## MgAlIn2 in I-4m2, no. 119, ε_biax = +1.5% in the (001) plane
DFT (LDA) results
density of states N(E) averaged over approximately EF ± 0.2 eV: 0.392 states/eV per atom
average Fermi velocity: 12.27 10⁵ m/s
mean biaxial stress (tension positive): 0.969 GPa

## Lu2AlSi2 in Immm, no. 71
HSEsol results
density of states N(E) averaged over approximately EF ± 0.2 eV: 0.329 states/eV per atom